r2SCAN meta-GGA run on LaYIn [I4mm] finished: Y–In nearest-neighbor distance = 3.22 Å, La–In nearest-neighbor distance = 3.47 Å
r2SCAN+U run on CoPtF6 [R-3] finished: Pt–F nearest-neighbor distance = 1.95 Å, Co–F nearest-neighbor distance = 2.02 Å
r2SCAN+rVV10 run on Ba2CeBr8 [C2/m] finished: Ce–Br nearest-neighbor distance = 2.78 Å, Ba–Br nearest-neighbor distance = 3.10 Å
r2SCAN meta-GGA run on MnCoNiIn [F-43m] finished: Mn–Co nearest-neighbor distance = 2.60 Å, Ni–In nearest-neighbor distance = 2.60 Å
r2SCAN meta-GGA run on ZnInON [Pca21] finished: Zn–N nearest-neighbor distance = 1.97 Å, Zn–O nearest-neighbor distance = 2.01 Å, In–N nearest-neighbor distance = 2.13 Å
r2SCAN meta-GGA run on Fe6NiGe6 [Immm] finished: Fe–Ge nearest-neighbor distance = 2.44 Å, Ni–Ge nearest-neighbor distance = 2.67 Å
r2SCAN meta-GGA run on Rh3PtGa4 [I4/mmm] finished: Rh–Ga nearest-neighbor distance = 2.60 Å, Pt–Ga nearest-neighbor distance = 2.64 Å
r2SCAN meta-GGA run on AcRuGeN [P4/nmm] finished: Ge–N nearest-neighbor distance = 1.93 Å, Ru–Ge nearest-neighbor distance = 2.42 Å, Ac–N nearest-neighbor distance = 2.51 Å